Simulation summary

DD-PBE0 on HSE06 geometries run on InP, Mn incorporated on the In sublattice (MnIn), charge -1, spin 5/2, about Td symmetry, nucleus: P with 4 In at 2.55 to 2.57 Å, 4.89 Å from the atom with the most spin, mean of 12 alike (remark: the isotropic part lacks core polarization) finished: isotropic component of the phosphorus-31 hyperfine tensor = 0.69 MHz, dipolar ³¹P hyperfine coupling T (A∥ = A_iso + 2T) = 0.25 MHz
LAK on r2SCAN geometries run on a-InGaZnO (In:Ga:Zn = 2:1:2), O atom (bonded to 2 In and 1 Ga; 2.90 Å from the defect) at interstitial H (charge -1; as H on metal; nearest metals Zn at 1.7 Å, Zn at 1.8 Å, In at 3.0 Å, Ga at 3.0 Å and In at 3.2 Å) (remark: such values missed their lab check; a learned potential made the glass; usually not the lowest form at this charge) finished: electric quadrupole coupling constant C_Q of the O-17 nucleus = 4.43 MHz
RPBE ΔSCF on r2SCAN+rVV10 geometries run on clean (100) facet of the cubic polymorph of TaN (distorted structure), surface Ta atom (bonded to 4 N, and to C of the adsorbate; 0.7 Å below the adsorbate-free surface's top heavy atom; one of 2 alike) beside reacted CF2 (split into C (on N and Ta) and 2 × F (on Ta)), surface coverage 0.65 nm⁻² (remark: its lab check passed, but had no case like this; the thin slab distorts; the surface is metastable, as it has a lower form; the slab is probably too thin, so it may be 0.4 eV off; its calibration, in a metal, may not carry over; other products may be lower) finished: Ta 4f7/2 binding energy (referenced to the Fermi level, calibrated to one measured line) = 23.48 eV
r2SCAN run on monoclinic HfO2, Cu-Zr pair (Cu_{i}–Zr_{Hf}), charge +1, atom: Zr with 7 O at 2.00 to 2.37 Å and 1 Cu at 2.70 Å, part of the defect finished: net Bader charge on Zr in the ground state = 2.62 e